Calculated properties

Within optB88-vdW//r2SCAN+rVV10, the reaction C2H5O* + H* → EtOH at a full inhibitor layer of ethanol (bound by EtOH + OH* → C2H5O* + H2O; 5.9 per nm²) on amorphous HfO2 with 6.7×10¹⁴ OH/cm² (1.19 nm² cell) (remark: r2SCAN+rVV10 missed its lab check on layers' densities and losses; one patch of a glass that a learned potential made) is found to have a kinetic barrier of 0.50 eV, a heat of reaction at the DFT energy level (ΔE), to adsorbed products of 0.13 eV, a ΔEr (gaseous product desorbed) of 1.02 eV and an energy of desorption of the volatile product of 0.89 eV. The reaction C8H17S* + H* → OctSH at a full inhibitor layer of 1-octanethiol (bound by OctSH + OH* → C8H17S* + H2O; 4.5 per nm²) on amorphous Al2O3 with 7.2×10¹⁴ OH/cm² (1.11 nm² cell) was studied in r2SCAN+rVV10 (remark: this method missed its lab check on layers' densities and losses; one patch of a glass that a learned potential made; the saddle may be that of another motion; the slab has a lower form), where its kinetic barrier equals 1.20 eV. Within ωB97M-V//r2SCAN+rVV10, the etch step (*Si)3SiH + H2(g) → (*Si)2SiH2 + *SiH (H2 breaking the Si-Si back bond) on Si(111) with one H on each top Si atom (1.15 nm² cell) (remark: r2SCAN+rVV10 missed its lab check on barriers) is found to have a reaction barrier with respect to the adsorbed reactant of 3.06 eV, a transition state energy with respect to the separated reactants of 3.04 eV and a reverse activation barrier, Ea,rev of 2.32 eV. Within rev-vdW-DF2//r2SCAN+rVV10, the reaction Si-H* + ZrCl4 → Si-ZrCl3* + HCl (ligand exchange on a hydrogen-ended surface) on H:Si0.5Ge0.5(100)-2×1 (two H per dimer, one on each atom) (1.22 nm² cell) (remark: not checked against measurements; one random arrangement of the alloy) is found to have an activation energy with respect to the adsorbed reactant of 1.56 eV, an ETS relative to separated reactants of 1.11 eV, a reverse reaction barrier relative to the adsorbed product state of 0.19 eV and a maximum uphill energy along the full pathway through desorption, from any state to any later one of 1.74 eV. The reaction Ta(NMe2)5 → Ta(NMe2)4* + NMe2* (Ta(NMe2)5 = pentakis(dimethylamido)tantalum) on bare TiN(100) (1.16 nm² cell) was studied in rev-vdW-DF2//r2SCAN+rVV10 (remark: r2SCAN+rVV10 missed its lab check on barriers; crowded by its periodic images), where its energy barrier with respect to the adsorbed state equals 1.17 eV and its ETS relative to the separated reactants equals -0.29 eV. The reaction RuCp2 → C10H9Ru* + H* (by C-H scission, and then H2O leaves to the gas, taking the surface's OH with it; RuCp2 = bis(cyclopentadienyl)ruthenium) on wurtzite CoO(0001) with 5.7 bridging OH per nm² (a model of cobalt's native oxide) (1.40 nm² cell) was studied in r2SCAN+rVV10 (remark: this method missed its lab check on barriers; a higher saddle may lie on the way; an unconfirmed saddle), where its energy barrier with respect to the adsorbed state equals 0.77 eV and its ETS relative to the separated reactants equals 0.00 eV. The etch step (*O)Si(CH3)3 + SF4(g) → (*O)SiF(CH3)2 + CH3(SF3)(g) (SF4 replacing CH3) on α-cristobalite SiO2(101) surface with 2.4 trimethylsiloxy groups/nm² and 2.4 OH/nm² (1.63 nm² cell) was studied in RPBE//r2SCAN+rVV10 (remark: r2SCAN+rVV10 missed its lab check on barriers; a lower path may exist), where its reaction barrier with respect to the adsorbed reactant equals 2.11 eV, its transition state energy with respect to the separated reactants equals 2.62 eV, its activation energy of the reverse reaction, measured from the adsorbed products equals 4.25 eV and its effective activation energy Ea,eff (largest uphill climb from any state to a later one, desorption included) equals 2.62 eV. The reaction Ru(dmbd)(CO)2* + H2 → RuH(CO)2(dmbd·H)* (and then RuC8H12O2 leaves to the gas) on a-TiO2 with 4.1 OH groups per nm² after chemisorption of Ru(DMBD)(CO)3 as Ru(DMBD)(CO)2* with loss of CO (1.46 nm² cell) was studied in optB88-vdW//r2SCAN+rVV10 (remark: not checked against measurements; a lower path may exist; one patch of a glass that a learned potential made; the saddle may be that of another motion), where its energy barrier with respect to the adsorbed state equals 0.83 eV and its ETS relative to the separated reactants equals 0.58 eV. Within r2SCAN+rVV10, the reaction aniline → NHPh* + H* (by N-H scission, with the H going to the surface's O) on W(110), with half a layer of O in threefold hollows (2×1) (1.13 nm² cell) (remark: this method missed its lab check on barriers) is found to have an energy barrier with respect to the adsorbed state of 0.92 eV and an ETS relative to the separated reactants of -0.43 eV. The etch step (*C)3SiH + H2O(g) + H2O(g) → (*C)3Si(OH) + H2(g) + H2O(g) (H2O replacing H, with a second H2O as the proton's relay) on 4H-SiC(0001), with one H on each top Si atom (0.98 nm² cell) was studied in r2SCAN+rVV10 (remark: this method missed its lab check on barriers; on the hexagonally stacked one of this polytype's two terraces), where its reaction barrier measured from the adsorbed initial state equals 1.24 eV, its TS energy relative to isolated reactants equals 0.77 eV and its activation energy of the reverse reaction starting from the adsorbed products equals 2.03 eV. The reaction C3H7Si* → C3H7* + Si* at a full inhibitor layer of trichloro(propyl)silane (bound by Si(nPr)Cl3 → SiC3H7* + 3 Cl*; 2.0 per nm²) on bare Mo(110) surface (1.54 nm² cell) was studied in r2SCAN+rVV10 (remark: this method missed its lab check on layers' densities and losses; other bonds change too), where its kinetic barrier equals 2.07 eV. The reaction Hf(OtBu)4 → Hf(OtBu)3* + OtBu* (Hf(OtBu)4 = tetrakis(tert-butoxo)hafnium) on bare Pt(111) surface (1.67 nm² cell) was studied in optB88-vdW//r2SCAN+rVV10 (remark: r2SCAN+rVV10 missed its lab check on barriers; its electronic state is in doubt; the saddle may be that of another motion), where its energy barrier with respect to the adsorbed state equals 0.83 eV and its ETS relative to the separated reactants equals -1.47 eV.